Computed values

r2SCAN+rVV10 run on PbCdZnCl6 in P-31c, #163 finished: volume = 25.4 Å³/atom
r2SCAN+rVV10 run on K2LaYTe4 in P2/m, #10 finished: volume = 36.7 Å³/atom
DFT (r2SCAN) run on BaZnCm2S5 in I4/mcm, #140 finished: volume = 23.0 Å³/atom
DFT (r2SCAN) run on Mg2Mn3VS8 in C2/m finished: volume = 19.4 Å³/atom